| Crystal | Space group | Case | Theory | Surface energy [J/m2] |
|---|---|---|---|---|
| tetragonal Sc₄AuGa₃ | P4/mmm | (103)-oriented surface | r²SCAN+rVV10 | 1.45 |
| cubic Tl₂Mn₂O₇ | Fd3̄m | (331)-oriented surface | r2SCAN | 1.25 |
| triclinic Mg₇In₈ReF₄₀ | P1̄ | (010)-oriented surface | r2SCAN | 0.53 |
| hexagonal HfSe | P6̄m2 | (101̄1)-oriented surface | r²SCAN+rVV10 | 1.71 |
| monoclinic Co₄RuAl | C2/m | (101)-oriented surface | r2SCAN | 2.32 |
| tetragonal La₄Pb₂Bi | I4̄2d | (321)-oriented surface | r²SCAN+rVV10 | 1.00 |
| CeNiPb | F-43m | (100) surface, no spin | r2SCAN | 1.10 |
| rhombohedral CdSn₂As₂ | R3̄m | (011̄8)-oriented surface | r2SCAN | 0.44 |